BiCa$_{2}$NbO$_{6}$ in C2/m, -3% uniaxial strain along [010]; SevenNet-0 (machine-learned potential); energy relative to the unstrained cell: 5.704 meV/atom; uniaxial stress, positive in tension: -4.221 GPa